DFT-r2SCAN gives the (01-12) surface of Ca3(PO4)2 (space group R-3m) (ending in O over Ca, O and P) an outer atoms move out from slab middle (O) of 0.21 Å.
r²SCAN with HSE06 band edges gives an oxygen vacancy (VO) in ferroelectric orthorhombic ZrO2 (4a site, fractional coordinates 0.13, 0.43, 0.36, growth limit where the defect forms most readily) (remark: further charges may be stable) a formation energy with Fermi level in mid gap of -0.98 eV.
DFT-HSE06 gives the (100) surface of Ti2Fe2RhIrAl2 (space group P-4m2) (ending in TiFeIrAl over TiFeRhAl, from the bulk band edges) an electron affinity of 3.48 eV.
r²SCAN+rVV10 predicts that GdYCBr2 (space group P3m1) has a formation energy of -1.51 eV/atom.
DFT-r2SCAN gives a defect pair of an aluminum dopant on a lanthanum site and a lanthanum vacancy (AlLa–VLa) in hexagonal La2O3 (remark: the host may rearrange around Al_La–v_La(-1); Al_La–v_La can rearrange into a lower defect; the host may rearrange around v_La(-1)) a binding energy (positive if they attract) (Al_La(0) + v_La(-1) → Al_La–v_La(-1)) of 0.49 eV.
r²SCAN with HSE06 band edges gives a gallium dopant on a tin site (GaSn) in cassiterite (SnO2) (in the growth environment that most promotes this defect) (remark: further charges may be stable) a formation energy with Fermi level in mid gap of 1.64 eV.
DFT-HSE06 gives the monoclinic SrLaBi2S6(001) surface (space group P21/c) (terminated by Bi (out of BiS) over S, S (out of BiS) and Sr, from the bulk band edges) an ionization energy of 4.25 eV.
DFT-r2SCAN predicts that the tetragonal LaPtGa2Ge(112) surface (space group I4mm) (terminated by Ge over LaGa2) has a work function of 4.03 eV.
DFT-r2SCAN predicts that the tetragonal ZrTa4Nb5(100) surface (space group P4/mmm) (terminated by ZrTa4 over 5 Nb and, on the other side, terminated by 5 Nb over ZrTa4) has a mean surface energy of 2.36 J/m² and a mean tensile surface stress averaged over directions of 1.0 N/m.
r²SCAN with HSE06 band edges gives a lithium dopant on a magnesium site (LiMg) in karrooite (MgTi2O5) (space group Cmcm) (remark: further charges may be stable) a zero phonon line (electron capture at charge 0) of 3.52 eV, a relaxation energy (electron capture at charge 0) of 1.56 eV, a mean phonon energy (electron capture at charge 0) of 62 meV, a lower bound on the Huang Rhys factor (electron capture at charge 0) of 25.2, a classical barrier to nonradiative capture (electron capture at charge 0) of 0.62 eV and an emission peak if radiative (electron capture at charge 0) of 1.96 eV.
r²SCAN with HSE06 band edges predicts that a copper dopant on a beryllium site (CuBe) in tetragonal BeCN2 (space group I-4m2) (μi fixed by the host's decomposition phases) has a formation energy with Fermi level in mid gap of 1.11 eV.
r²SCAN+rVV10 gives the (100) surface of C11H10Cl2CuIN2S2 (space group P-1) (ending in H (out of CH) over S (out of CS), C (out of CH), H (out of CH), H, C, S, C (out of CS), C, C (out of CH) and H, from the bulk band edges) an electron affinity of 2.24 eV.
r²SCAN with HSE06 band edges predicts that an oxygen vacancy (VO) in triclinic Nb2O5 (space group P1) (Wyckoff site 1a, x = 0.86, y = 0.31, z = 0.41) (remark: further charges may be stable) has a unpaired electrons (charge +2) of 0.00 and a unpaired electrons (charge +1) of 1.
DFT-r2SCAN gives a dilute As solute in FeAl3Si2 (space group Pbcn) (remark: it replaces Si) a heat of solution at saturation of 1.21 eV and a change of volume of 3.0 Å³ per solute atom.
DFT-HSE06 gives the orthorhombic Ba2In2O5(010) surface (space group Pmm2) (terminated by half a layer of InO2 over Ba, from the bulk band edges) an electron affinity of 4.26 eV.
r²SCAN with HSE06 band edges predicts that an oxygen vacancy (VO) in monoclinic Ba2CaUO6 (space group C2/m) (lattice site 8j, frac. coords. 0.04 0.26 0.31, grown under conditions where the defect forms most readily) (remark: further charges may be stable) has a formation energy with Fermi level at valence band top (charge +2) of -4.45 eV and a formation energy with Fermi level at valence band top (charge +1) of -2.09 eV.